scheelite-type KIO<sub>4</sub>
functional: DFT (r2SCAN)
magnetic moment: 0.00 μ_B/atom

tetragonal FeLaGe<sub>3</sub> (I4mm, No. 107)
functional: DFT (r2SCAN)
magnetic moment: 0.24 μ_B/atom

orthorhombic LuTlF<sub>4</sub> (Pnma, No. 62)
functional: hybrid DFT (HSE06)
magnetic moment: 0.00 μ_B/atom

triclinic TaSiCl<sub>8</sub> (P-1, No. 2)
functional: r2SCAN+rVV10
magnetic moment: 0.00 μ_B/atom

rhombohedral Ag<sub>2</sub>MgPm (R-3m, No. 166)
functional: DFT (r2SCAN)
remark: 4f moments left out
magnetic moment: 0.00 μ_B/atom

Se (I41/acd)
functional: DFT (PBE)
magnetic moment: 0.00 μ_B/atom

rhombohedral LiBO<sub>2</sub> (R-3m, No. 166)
functional: r2SCANh
magnetic moment: 0.00 μ_B/atom

trigonal Sn<sub>2</sub>GeBr<sub>5</sub> (P-3m1, No. 164)
functional: r2SCAN+rVV10
magnetic moment: 0.00 μ_B/atom